Computed values

With PBE0-D3(BJ)//ωB97X-D3(BJ), we obtain for the gas-phase dissociative ionization e⁻ + Al(CH2SiMe3)Cl2 → Al(CH2SiMe3)Cl⁺ (rearranged) + Cl + 2 e⁻ (remark: not checked against measurements) a thermochemical onset at 0 K of 11.25 eV. Calculations on the gas-phase dissociative ionization e⁻ + SnMe3(OSiMe3) → SnMe3⁺ + OSiMe3 + 2 e⁻ with r2SCAN-D4//ωB97X-D3(BJ) (remark: not checked against measurements) yield a thermochemical onset at 0 K of 10.51 eV. Calculations on the gas-phase ion-pair formation e⁻ + AlMe2(OH2) → AlMe(OH2)⁺ + CH3⁻ + e⁻ with PBE0-D3(BJ)//ωB97X-D3(BJ) (remark: not checked against measurements) yield a thermochemical onset at 0 K of 8.67 eV. With r2SCAN-D4//ωB97X-D3(BJ), we obtain for electron-impact dissociative attachment of VCl3(SH) gas forming VCl2(SH) and Cl⁻ (remark: not checked against measurements) a thermochemical onset at 0 K of 0.01 eV. With r2SCAN-D4//ωB97X-D3(BJ), we obtain for electron-impact polar dissociation of HfS gas to S⁻ + Hf⁺ (remark: not checked against measurements; includes a large, rough spin-orbit shift; an atom's spin-orbit lowering may be too small) a thermochemical onset at 0 K of 10.27 eV. Calculations on the gas-phase dissociative electron attachment e⁻ + GaCl2(SMe) → GaCl(SMe) + Cl⁻ with CCSD(T)//ωB97X-D3(BJ) (remark: not checked against measurements) yield a thermochemical onset at 0 K of 0.73 eV. With r2SCAN-D4//ωB97X-D3(BJ), we obtain for the gas-phase dissociative ionization e⁻ + ZrCp2Cl → ZrCp2 + Cl⁺ + 2 e⁻ (remark: not checked against measurements) a thermochemical onset at 0 K of 18.24 eV. With B2GP-PLYP-D3(BJ)//ωB97X-D3(BJ), we obtain for the ionizing collision of an electron with a free CoI(CO)3 molecule producing Co(CO)3 + I⁺ + 2e (remark: not checked against measurements; includes a large, rough spin-orbit shift; a ground state's spin is unsure; spin-contaminated) a thermochemical onset at 0 K of 12.96 eV. With r2SCAN-D4//ωB97X-D3(BJ), we obtain for the gas-phase dissociative ionization e⁻ + MgO → Mg + O⁺ + 2 e⁻ (remark: not checked against measurements) a thermochemical onset at 0 K of 16.30 eV. Calculations on the gas-phase dissociative electron attachment e⁻ + BiOF → BiF⁻ + O with B2GP-PLYP-D3(BJ)//ωB97X-D3(BJ) (remark: not checked against measurements) yield a thermochemical onset at 0 K of 2.36 eV. Calculations on the gas-phase reaction e + Si2H5(NiPr2) → SiH3⁺ + SiH2(NiPr2) + 2e (parent molecule: (diisopropylamino)disilane) with CCSD(T)//ωB97X-D3(BJ) (remark: not checked against measurements) yield a thermochemical onset at 0 K of 11.23 eV. Calculations on the polar dissociation of an isolated CoI2 molecule to CoI⁺ and I⁻ by electron impact with ωB97M-V//ωB97X-D3(BJ) (remark: not checked against measurements) yield a thermochemical onset at 0 K of 8.21 eV. Calculations on the polar dissociation of an isolated AlH(PH3) molecule to Al(PH3)⁺ and H⁻ by electron impact with r2SCAN-D4//ωB97X-D3(BJ) (remark: not checked against measurements) yield a thermochemical onset at 0 K of 7.80 eV. Calculations on the gas-phase dissociative ionization e⁻ + V(NMe2) → V⁺ + NMe2 + 2 e⁻ with B2GP-PLYP-D3(BJ)//ωB97X-D3(BJ) (remark: not checked against measurements) yield a thermochemical onset at 0 K of 9.48 eV. Calculations on the ionizing collision of an electron with a free ZrF(NH2) molecule producing Zr(NH2) + F⁺ + 2e with CCSD(T)//ωB97X-D3(BJ) (remark: not checked against measurements; a ground state's spin is unsure) yield a thermochemical onset at 0 K of 23.86 eV. With ωB97M-V//ωB97X-D3(BJ), we obtain for the gas-phase ion-pair formation e⁻ + AlMe(tBu) → Al(tBu)⁺ + CH3⁻ + e⁻ (remark: not checked against measurements) a thermochemical onset at 0 K of 8.67 eV. With r2SCAN-D4//ωB97X-D3(BJ), we obtain for the gas-phase dissociative ionization e⁻ + Si(CH2Ph)Cl3 → Si(CH2Ph)Cl2 + Cl⁺ + 2 e⁻ (remark: not checked against measurements) a thermochemical onset at 0 K of 17.68 eV. Calculations on the gas-phase reaction e + Si3Cl8 → SiCl3⁺ + Si(SiCl3)Cl2 + 2e (parent molecule: octachlorotrisilane) with B2GP-PLYP-D3(BJ)//ωB97X-D3(BJ) (remark: not checked against measurements) yield a thermochemical onset at 0 K of 11.05 eV. Calculations on gas-phase dissociative attachment (e + Pt(CO)2(NH3) → NH3 + Pt(CO)2⁻) with r2SCAN-D4//ωB97X-D3(BJ) (remark: not checked against measurements) yield a thermochemical onset at 0 K of -0.60 eV. Calculations on the gas-phase dissociative electron attachment e⁻ + SnH3Et → SnH3⁻ + C2H5 with r2SCAN-D4//ωB97X-D3(BJ) (remark: not checked against measurements) yield a thermochemical onset at 0 K of 0.60 eV. With B2GP-PLYP-D3(BJ)//ωB97X-D3(BJ), we obtain for the gas-phase dissociative electron attachment e⁻ + Ta(tBu)Cl4 → Ta(tBu)Cl3⁻ (rearranged) + Cl (remark: not checked against measurements) a thermochemical onset at 0 K of 2.49 eV. With PBE0-D3(BJ)//ωB97X-D3(BJ), we obtain for the gas-phase dissociative ionization e⁻ + WO2H(OiPr) → WO2(OiPr) + H⁺ + 2 e⁻ (remark: not checked against measurements) a thermochemical onset at 0 K of 17.00 eV. Calculations on the gas-phase dissociative ionization e⁻ + GeF4(py) → GeF4 + pyridine⁺ + 2 e⁻ (py: pyridine) with r2SCAN-D4//ωB97X-D3(BJ) (remark: not checked against measurements) yield a thermochemical onset at 0 K of 9.70 eV. Calculations on the gas-phase dissociative electron attachment e⁻ + SiMe3(StBu) → SiMe2(StBu) + CH3⁻ with r2SCAN-D4//ωB97X-D3(BJ) (remark: not checked against measurements) yield a thermochemical onset at 0 K of 3.60 eV.